Relaxed structures from a DFT study of O on As's site at the Al core of the 90° Shockley partial in AlAs (F-43m)

They can include metastable forms and reference structures, such as a clean host or a free molecule. Learned potentials proposed many of the starting structures, and made any amorphous part.

The defect in the dipole's cell (Al288As287O, charge -1), relaxed in r2SCAN:
576
Lattice="19.6482 -19.728 0.0167 22.0094 19.728 -0.0284 0 0 16.0645" pbc="T T T"
As 20.463 -16.85 0.034
Al 22.759 -16.021 0.03
As 15.688 -13.557 0.024
As 22.648 -13.559 0.017
Al 18.014 -12.737 0.022
As 10.987 -10.275 0.028
As 17.982 -10.27 0.015
Al 20.305 -9.451 0.01
Al 13.322 -9.443 0.008
As 20.341 -6.987 0.007
Al 15.715 -6.171 0.002
Al 22.663 -6.16 -0.001
Al 29.548 -6.214 0.006
Al 8.609 -6.136 0.024
As 36.284 -3.779 -0.004
As 8.518 -3.675 0.029
Al 3.82 -2.872 0.029
Al 18.213 -2.879 0.001
As 38.295 -0.426 -0.011
As 35.49 2.832 0.027
As 21.15 2.877 -0.011
Al 37.813 3.705 0.009
As 30.65 6.109 0.021
As 16.698 6.193 -0.006
As 23.621 6.171 -0.005
Al 19.019 6.988 -0.006
Al 25.96 6.98 0
Al 32.991 6.958 0.007
As 19.043 9.445 0
As 25.994 9.446 0.001
Al 14.463 10.247 0.011
Al 21.353 10.273 -0.002
Al 28.324 10.268 0.009
As 14.434 12.682 0.044
As 21.317 12.733 0.001
As 28.297 12.738 0
Al 16.725 13.507 -0.006
Al 23.627 13.558 -0.001
As 23.52 16.018 -0.001
Al 18.893 16.838 -0.005
As 3.478 -0.42 0.098
Al 1.146 0.421 0.055
Al 7.96 0.404 0.059
Al 30.644 3.621 0.055
Al 31.936 -3.017 0.17
Al 13.907 0.366 0.277
As 32.501 -0.613 0.662
Al 11.599 0.703 1.397
Al 13.445 3.773 1.622
As 34.763 -0.606 1.796
As 11.116 3.051 1.843
As 12.255 -3.6 1.869
As 28.818 -0.475 1.882
Al 24.374 0.422 1.931
As 17.59 2.893 1.904
As 13.344 6.194 1.949
As 16.996 -16.841 2.04
Al 19.307 -16.016 2.041
As 19.185 -13.556 2.03
As 26.079 -13.525 1.995
Al 14.48 -12.771 2.033
Al 21.495 -12.737 2.024
As 14.476 -10.284 2.024
As 21.457 -10.276 2.017
As 28.342 -10.273 1.994
Al 16.813 -9.457 2.026
Al 30.657 -9.517 2.006
Al 9.825 -9.415 2.04
Al 23.764 -9.447 2.013
As 30.644 -7.09 2.005
As 16.855 -6.983 2.027
As 23.79 -6.99 2.007
As 9.836 -6.918 2.03
Al 19.193 -6.165 2.017
Al 26.102 -6.181 1.999
Al 12.186 -6.088 1.963
As 5.034 -3.679 2.045
As 19.328 -3.698 2.019
As 26.195 -3.722 1.986
Al 35.151 -3.035 2.022
Al 14.698 -2.89 1.994
Al 21.672 -2.861 1.999
Al 28.509 -2.935 1.992
As 22.014 -0.41 1.985
Al 17.537 0.423 2.008
Al 39.337 0.431 2.014
As 4.257 2.869 2.019
As 24.671 2.875 1.98
Al 34.201 3.574 2.025
Al 19.958 3.714 1.953
Al 27.056 3.663 1.991
Al 6.517 3.758 1.976
As 27.135 6.138 2.001
As 34.151 6.077 2.011
As 20.148 6.167 2.002
Al 8.722 7.02 1.952
Al 15.613 7.041 2.007
Al 22.472 6.993 2.004
Al 29.484 6.951 2.036
As 29.51 9.44 2.017
As 15.615 9.468 2.021
As 22.51 9.456 2.009
Al 17.912 10.278 2.014
Al 24.833 10.279 2.011
As 17.865 12.726 2.02
As 24.807 12.746 2.012
Al 20.156 13.557 2.011
Al 27.129 13.582 2.014
As 20.039 16.013 2.011
Al 22.327 16.85 2.005
As 22.012 19.306 2.013
Al 32.937 -6.306 2.096
Al 7.356 -2.801 2.072
As 15.285 -0.485 2.074
Al 4.663 0.421 2.083
As 31.76 2.784 2.107
As 32.897 -3.882 2.204
As 7.047 -0.349 2.194
Al 31.068 0.401 2.347
As 11.809 -0.372 3.657
As 14.322 2.872 3.807
Al 11.192 -2.76 3.923
Al 27.725 0.382 3.887
Al 9.951 3.809 3.931
As 9.881 6.239 3.949
As 20.463 -16.852 4.049
Al 22.763 -16.026 4.045
As 15.683 -13.57 4.038
As 22.642 -13.569 4.032
Al 18.009 -12.746 4.037
Al 24.939 -12.743 4.021
As 10.989 -10.282 4.041
As 17.982 -10.28 4.031
As 24.89 -10.293 4.018
Al 20.304 -9.458 4.025
Al 27.192 -9.492 4.008
Al 13.314 -9.414 4.025
As 27.184 -7.055 4.009
As 20.341 -6.995 4.02
As 13.335 -6.92 4.003
Al 29.501 -6.333 4.013
Al 22.658 -6.162 4.013
Al 15.695 -6.139 4.036
Al 8.682 -6.02 4.043
As 29.494 -3.919 3.986
As 22.781 -3.702 4.005
As 8.716 -3.498 4.047
Al 3.793 -2.877 4.043
Al 25.105 -2.878 3.995
Al 18.181 -2.847 4.017
As 3.452 -0.423 4.04
As 25.401 -0.424 3.972
As 38.126 -0.418 3.959
Al 1.122 0.418 4.037
Al 14.101 0.405 4.021
Al 20.904 0.428 4.017
Al 35.737 0.406 3.968
As 28.209 2.822 4.015
As 21.131 2.887 3.965
As 35.458 2.857 4.021
As 7.649 3.008 3.979
Al 16.609 3.695 3.993
Al 23.496 3.701 3.983
Al 37.8 3.691 4.011
As 16.719 6.158 4.006
As 23.635 6.167 4.003
Al 32.991 6.949 4.026
Al 12.19 6.975 3.975
Al 19.018 6.992 4.016
Al 25.977 6.981 4.011
As 12.17 9.416 3.99
As 19.047 9.449 4.022
As 26.019 9.459 4.013
Al 14.466 10.227 4.039
Al 21.353 10.277 4.019
Al 28.352 10.305 4.023
As 21.31 12.736 4.022
As 28.36 12.796 4.015
Al 16.711 13.524 4.037
Al 23.618 13.558 4.018
As 23.498 16.017 4.017
Al 18.868 16.855 4.01
As 36.263 -3.752 4.071
As 15.801 -3.668 4.053
As 18.553 -0.394 4.064
Al 30.626 3.622 4.115
As 30.643 6.108 4.063
As 14.44 12.654 4.075
Al 31.715 -3.029 4.19
Al 8.062 0.598 4.287
As 31.214 -0.617 4.585
Al 10.381 0.602 5.389
As 28.901 -0.633 5.764
As 11.013 2.93 5.931
Al 13.29 3.724 5.912
As 19.174 -13.568 6.048
As 26.086 -13.537 6.035
Al 14.515 -12.73 6.048
Al 21.487 -12.749 6.042
As 14.493 -10.254 6.03
As 21.445 -10.287 6.036
As 28.348 -10.288 6.012
Al 23.753 -9.462 6.025
Al 30.663 -9.526 6.021
Al 16.826 -9.443 6.038
As 30.637 -7.093 6.034
As 16.866 -6.977 6.033
As 23.768 -7.007 6.023
As 9.84 -6.917 6.047
Al 19.2 -6.156 6.026
Al 26.08 -6.213 6.019
Al 12.184 -6.063 6.025
As 26.148 -3.762 6.01
As 5.015 -3.707 6.037
As 19.33 -3.693 6.017
As 12.243 -3.566 6.02
Al 28.47 -3.049 5.996
Al 21.674 -2.86 6.016
Al 7.325 -2.813 6.042
As 34.82 -0.454 6.022
As 22.023 -0.41 6.016
Al 24.358 0.426 6.01
Al 39.262 0.414 6.01
As 4.265 2.875 6.031
As 17.724 2.876 6.008
As 24.651 2.881 6
Al 6.545 3.745 6.02
Al 20.043 3.703 6.005
Al 27.032 3.67 6.013
As 27.131 6.144 6.023
As 13.312 6.169 5.985
As 20.167 6.165 6.016
As 34.201 6.16 6.034
Al 8.735 7.001 5.979
Al 15.606 6.991 6.02
Al 22.484 6.99 6.015
As 15.61 9.434 6.044
As 29.509 9.448 6.037
As 22.517 9.452 6.021
Al 17.902 10.275 6.032
Al 24.838 10.27 6.021
As 17.857 12.726 6.047
As 24.802 12.734 6.019
Al 20.147 13.571 6.027
Al 27.122 13.564 6.018
As 20.025 16.031 6.027
Al 22.317 16.862 6.022
As 21.992 19.319 6.013
As 16.968 -16.851 6.054
Al 19.289 -16.032 6.055
Al 9.828 -9.416 6.05
Al 32.925 -6.273 6.086
As 32.87 -3.848 6.148
Al 35.086 -2.912 6.066
Al 14.652 -2.787 6.067
As 6.764 -0.412 6.119
Al 4.491 0.412 6.08
Al 17.368 0.43 6.068
As 31.947 2.843 6.104
Al 34.276 3.688 6.063
Al 29.479 6.961 6.062
As 14.982 -0.333 6.177
Al 32.547 0.433 6.315
As 10.239 -0.408 7.684
Al 10.836 -2.79 7.942
Al 28.023 0.348 7.914
As 22.648 -13.571 8.048
Al 24.937 -12.72 8.034
As 24.894 -10.276 8.032
Al 27.204 -9.49 8.024
Al 13.321 -9.432 8.041
Al 20.301 -9.449 8.043
As 27.192 -7.051 8.027
As 13.362 -6.951 8.014
As 20.334 -6.982 8.041
Al 29.498 -6.288 8.043
Al 22.656 -6.156 8.033
Al 15.709 -6.14 8.039
As 29.52 -3.866 8.034
As 15.84 -3.676 8.036
As 22.782 -3.692 8.028
Al 18.204 -2.862 8.032
Al 25.111 -2.853 8.016
As 18.569 -0.418 8.022
As 25.561 -0.417 7.96
As 38.191 -0.415 8.043
Al 20.893 0.427 8.01
As 28.244 2.818 7.997
As 7.667 2.876 8.019
As 21.176 2.881 8.021
As 14.394 3.026 8.012
Al 23.518 3.706 8.019
Al 37.788 3.693 8.045
Al 9.92 3.765 7.96
Al 16.675 3.772 8.024
As 9.876 6.203 7.983
As 16.756 6.212 8.032
As 23.632 6.168 8.027
Al 12.18 6.975 8.003
Al 19.051 7.02 8.027
Al 25.97 6.973 8.032
Al 32.991 6.953 8.049
As 12.168 9.411 8.011
As 26.001 9.442 8.033
As 19.065 9.47 8.034
Al 14.457 10.248 8.048
Al 21.368 10.293 8.028
Al 28.33 10.266 8.046
As 28.301 12.736 8.034
As 21.323 12.75 8.029
Al 16.691 13.557 8.047
Al 23.631 13.569 8.027
As 23.519 16.028 8.022
Al 18.849 16.86 8.037
As 20.468 -16.854 8.06
Al 22.771 -16.031 8.059
As 15.684 -13.563 8.059
Al 18.007 -12.739 8.058
As 10.988 -10.276 8.062
As 17.979 -10.27 8.051
Al 8.61 -6.132 8.058
As 8.521 -3.672 8.061
As 36.228 -3.723 8.08
Al 31.769 -2.955 8.142
Al 3.82 -2.864 8.055
As 31.461 -0.589 8.132
As 3.464 -0.414 8.124
Al 1.121 0.415 8.067
Al 7.95 0.401 8.083
Al 35.81 0.352 8.142
As 35.47 2.831 8.061
Al 30.652 3.58 8.099
As 30.657 6.084 8.061
As 14.416 12.69 8.084
Al 13.977 0.626 8.282
Al 11.664 0.597 9.401
As 12.255 -3.577 9.898
As 26.091 -13.529 10.031
As 21.454 -10.281 10.047
As 28.355 -10.29 10.03
Al 23.76 -9.455 10.042
Al 30.673 -9.533 10.042
As 30.653 -7.103 10.037
As 23.78 -6.999 10.038
Al 26.09 -6.19 10.03
Al 12.187 -6.067 9.992
As 26.175 -3.734 10.026
Al 21.664 -2.853 10.034
Al 28.483 -2.932 10.024
Al 14.688 -2.801 10.027
As 28.816 -0.487 10.04
As 22 -0.401 10.023
Al 24.366 0.417 9.96
Al 39.34 0.421 10.032
As 11 2.924 9.972
As 17.75 2.881 10.035
As 24.664 2.872 10.03
Al 27.059 3.649 10.023
Al 20.055 3.716 10.038
Al 6.545 3.755 10.019
As 27.139 6.129 10.035
As 13.315 6.228 10.039
As 20.173 6.174 10.036
Al 8.742 6.999 9.999
Al 15.614 7.012 10.04
Al 22.487 7.003 10.034
As 15.613 9.452 10.05
As 22.521 9.465 10.037
Al 17.906 10.283 10.039
Al 24.841 10.287 10.038
As 17.86 12.732 10.042
As 24.813 12.753 10.038
Al 20.152 13.565 10.037
Al 27.134 13.59 10.042
As 20.037 16.017 10.03
Al 22.325 16.851 10.028
As 22.019 19.307 10.035
As 16.993 -16.846 10.068
Al 19.302 -16.022 10.066
As 19.186 -13.561 10.059
Al 14.479 -12.767 10.066
Al 21.495 -12.742 10.053
As 14.476 -10.278 10.054
Al 9.826 -9.414 10.073
Al 16.81 -9.444 10.058
As 16.849 -6.967 10.061
As 9.84 -6.915 10.062
Al 19.189 -6.153 10.051
Al 32.915 -6.206 10.106
As 5.041 -3.671 10.07
As 19.318 -3.686 10.055
Al 7.365 -2.791 10.104
Al 35.105 -2.805 10.09
As 15.263 -0.4 10.11
As 34.584 -0.431 10.09
Al 4.675 0.423 10.108
Al 17.538 0.422 10.061
As 31.797 2.737 10.145
As 4.277 2.872 10.054
Al 34.216 3.56 10.078
Al 13.254 3.799 10.06
As 34.156 6.073 10.05
Al 29.493 6.933 10.07
As 29.515 9.429 10.053
As 32.867 -3.765 10.171
As 7.064 -0.337 10.238
Al 31.228 0.303 10.321
As 11.798 -0.395 11.722
Al 27.668 0.394 11.949
Al 35.912 0.382 11.916
As 24.893 -10.292 12.047
Al 27.196 -9.491 12.032
As 27.188 -7.055 12.036
As 13.334 -6.914 12.033
Al 29.505 -6.332 12.035
Al 22.657 -6.163 12.044
As 29.496 -3.922 12.013
As 22.776 -3.705 12.04
Al 25.098 -2.883 12.03
Al 11.196 -2.769 11.968
As 25.361 -0.428 12.02
Al 16.606 3.697 12.031
Al 23.494 3.706 12.043
Al 37.809 3.703 12.045
Al 9.974 3.773 12.04
As 9.888 6.216 12.01
As 16.718 6.16 12.049
As 23.634 6.171 12.04
Al 19.018 6.992 12.037
Al 25.975 6.987 12.036
As 19.05 9.446 12.042
As 26.018 9.464 12.043
Al 21.355 10.278 12.043
As 21.315 12.736 12.044
As 28.359 12.798 12.045
Al 23.622 13.56 12.043
As 23.505 16.018 12.039
Al 18.889 16.859 12.042
As 20.465 -16.852 12.075
Al 22.765 -16.027 12.072
As 15.695 -13.558 12.068
As 22.646 -13.569 12.062
Al 18.016 -12.739 12.064
Al 24.942 -12.742 12.05
As 10.989 -10.285 12.074
As 17.986 -10.274 12.058
Al 20.306 -9.455 12.054
Al 13.313 -9.411 12.055
As 20.34 -6.993 12.05
Al 15.689 -6.119 12.068
Al 8.682 -6.022 12.073
As 36.275 -3.734 12.054
As 15.79 -3.639 12.079
As 8.717 -3.502 12.081
Al 3.799 -2.875 12.069
Al 18.178 -2.842 12.063
As 3.474 -0.42 12.07
As 18.555 -0.394 12.118
As 38.266 -0.413 12.051
Al 1.146 0.421 12.055
Al 14.076 0.422 12.078
Al 20.899 0.431 12.06
As 28.203 2.823 12.058
As 35.497 2.845 12.068
As 21.132 2.889 12.077
As 7.649 3.033 12.064
Al 30.64 3.572 12.136
As 30.651 6.075 12.099
Al 32.992 6.944 12.055
Al 12.183 6.991 12.052
As 12.17 9.43 12.054
Al 14.461 10.258 12.05
Al 28.352 10.306 12.05
As 14.434 12.693 12.07
Al 16.713 13.549 12.051
Al 31.717 -3.032 12.217
As 14.312 2.894 12.15
Al 8.085 0.631 12.336
As 31.245 -0.621 12.739
Al 10.412 0.625 13.451
As 28.925 -0.615 13.787
As 28.347 -10.267 14.043
Al 26.094 -6.206 14.047
As 26.17 -3.756 14.042
Al 28.49 -3.029 14.01
As 34.907 -0.452 13.974
Al 24.323 0.437 14.035
Al 39.384 0.432 14.042
As 24.653 2.887 14.047
Al 27.024 3.698 14.033
Al 8.728 7.022 14.011
Al 15.598 7.031 14.047
Al 22.472 6.986 14.047
Al 17.911 10.269 14.05
As 17.872 12.715 14.049
Al 27.119 13.563 14.048
As 16.988 -16.843 14.088
Al 19.301 -16.022 14.085
As 19.182 -13.56 14.077
As 26.08 -13.521 14.076
Al 14.517 -12.731 14.073
Al 21.493 -12.742 14.071
As 14.492 -10.256 14.059
As 21.452 -10.281 14.065
Al 23.759 -9.454 14.053
Al 30.657 -9.489 14.061
Al 9.826 -9.417 14.079
Al 16.827 -9.448 14.064
As 30.651 -7.057 14.066
As 16.867 -6.982 14.055
As 23.78 -7 14.053
As 9.837 -6.92 14.078
Al 32.951 -6.269 14.108
Al 19.201 -6.165 14.058
Al 12.184 -6.078 14.062
As 5.013 -3.706 14.069
As 19.332 -3.705 14.051
As 12.239 -3.583 14.065
Al 21.672 -2.868 14.05
Al 35.149 -2.915 14.06
Al 7.325 -2.821 14.07
Al 14.646 -2.815 14.116
As 22.008 -0.419 14.057
Al 4.507 0.412 14.117
Al 17.384 0.439 14.117
As 4.247 2.875 14.072
As 11.143 2.93 14.059
As 17.572 2.9 14.131
Al 19.954 3.709 14.089
Al 34.304 3.681 14.079
Al 6.514 3.76 14.072
As 13.325 6.168 14.072
As 20.146 6.163 14.05
As 27.124 6.164 14.054
As 34.201 6.154 14.066
Al 29.477 6.964 14.077
As 22.508 9.448 14.052
As 29.507 9.45 14.064
As 15.608 9.465 14.058
Al 24.831 10.269 14.051
As 24.799 12.733 14.05
Al 20.161 13.56 14.055
As 20.052 16.016 14.05
Al 22.339 16.855 14.054
As 22.074 19.318 14.057
As 32.923 -3.837 14.164
As 6.79 -0.413 14.153
As 14.993 -0.328 14.228
As 31.963 2.815 14.171
Al 13.457 3.738 14.346
Al 32.659 0.43 14.435
As 10.274 -0.41 15.743
Al 27.932 0.41 15.892
As 13.363 -6.965 16.048
Al 25.119 -2.864 16.04
Al 10.837 -2.809 15.988
As 25.538 -0.416 15.97
Al 20.892 0.422 16.048
Al 35.978 0.39 15.972
As 28.234 2.855 16.016
O 14.396 3.495 16.027
Al 9.891 3.794 15.958
Al 16.268 3.784 16.046
As 9.871 6.232 16.01
Al 12.174 7.025 16.041
As 12.161 9.449 16.046
Al 24.934 -12.695 16.068
As 24.905 -10.247 16.065
Al 27.216 -9.448 16.053
As 27.234 -6.998 16.058
As 29.613 -3.753 16.059
As 15.853 -3.71 16.061
As 22.791 -3.697 16.058
As 18.576 -0.433 16.056
As 7.657 2.877 16.053
Al 23.498 3.713 16.051
